crystal & space group & system & theory & remark & valence band maximum below the vacuum level [eV] \\
\hline
orthorhombic GdAlO$_{3}$(100) surface & - & 8.0-Å-thick slab & r²SCAN & - & 6.38 \\
Pt$_{3}$S$_{2}$Se$_{4}$ & - & isolated sheet & SCAN & - & 6.00 \\
RhPCl$_{2}$ & P3m1, #156 & isolated sheet, layer count 1 & HLE17 & doubtful & 8.95 \\
In2AlP3 & Cm & (010) surface, 18.3 Å film & PBEsol & - & 5.34 \\
SrPdF$_{6}$(11$\bar{2}$0) surface & R$\bar{3}$m, #166 & 7.3-Å-thick slab & optB88-vdW & - & 8.71 \\
In3AsS3 & Cm & (010) surface, 10.1 Å film & HSE03 & - & 6.15 \\
Mo$_{5}$Se$_{8}$Te$_{2}$ & - & isolated sheet & WC & - & 5.28 \\
AuSbTe & C2/c & (110) surface, 12.6 Å film & HSE06 & - & 4.99 \\
Cu$_{2}$HfSSe$_{2}$(001) surface & C2/m, #12 & 6.6-Å-thick slab & HSE06 & - & 4.90 \\
SrNiO$_{3}$(10$\bar{1}$0) surface & P6$_{3}$mc, #186 & 18.5-Å-thick slab & PBEsol & - & 4.14 \\
Sr3Bi2 & P-3m1 & (11-20) surface, 11.2 Å film & HSEsol & - & 3.48 \\
Li$_{2}$TlCl$_{3}$(010) surface & Immm, #71 & 12.8-Å-thick slab & r²SCAN & - & 6.65 \\
CuBiSF$_{2}$(110) surface & Cmcm, #63 & 11.0-Å-thick slab & HSE06 & - & 6.45 \\
YScN2 & I41/amd & (001) surface, 11.6 Å film & r²SCAN & - & 3.36 \\
Tl$_{4}$ZrSe$_{4}$ & C2/m, #12 & isolated sheet, layer count 1 & rev-vdW-DF2 & - & 4.68 \\
alpha-Na$_{2}$UO$_{4}$(100) surface & - & 14.2-Å-thick slab & HISS+SOC & - & 7.21 \\
K$_{2}$S$_{3}$(100) surface & Cmc2$_{1}$, #36 & 14.3-Å-thick slab & TASK & - & 4.71 \\
Ca$_{2}$ZnO$_{3}$(110) surface & Cmc2$_{1}$, #36 & 11.2-Å-thick slab & r²SCAN+D3(BJ) & doubtful: the cells may differ in a second way, such as a distortion that only some of them made, so their differences needn't come from the stated change & 3.59 \\
MgHg3SeTe3 & R3m & (11-20) surface, 6.8 Å film & PBEsol & - & 5.15 \\
SrSeO$_{3}$(100) surface & Pnma, #62 & 18.7-Å-thick slab & PBEsol & - & 5.62 \\
TiGeO$_{4}$(100) surface & I$\bar{4}$m2, #119 & 3.7-Å-thick slab & r²SCAN+SOC & - & 8.46 \\
Ba$_{3}$CrN$_{3}$(0001) surface & P6$_{3}$/m, #176 & 10.8-Å-thick slab & WC & - & 1.23 \\
In4AlSb5 & I-4m2 & (100) surface, 6.9 Å film & BEEF-vdW & - & 4.84 \\
anti-K2NiF4-type K$_{4}$OBr$_{2}$(100) surface & - & 5.1-Å-thick slab & vdW-DF2 & - & 3.16 \\